{"formula": "monoclinic AlInSb₂", "sg": "No. 8", "case": "+2% uniaxial deformation along [001]", "xc": "HSE06@PBE", "calculated band gap [eV]": 1.06}
{"formula": "Au5Cu3Sn8", "sg": "C2/m", "case": "+1.5% biaxial strain in the (001) plane, other dimensions held", "xc": "PBE", "density of states within about 0.4 eV of the Fermi level [states/eV per atom]": 0.380, "energy relative to the unstrained cell [meV/atom]": 5.011, "mean in-plane stress, positive in tension [GPa]": 2.271}
{"formula": "L10 FeNi", "sg": "No. 123", "case": "at p = 6 GPa", "xc": "PET-OMat-S (machine-learned potential)", "lowest optical phonon at the zone centre (negative if imaginary) [cm⁻¹]": 238.8}
{"formula": "trigonal ZrMoC₂", "sg": "No. 156", "xc": "PBE", "remark": "doubtful: it includes the strain energy of another functional's geometry", "energy of formation [eV per atom]": -0.04}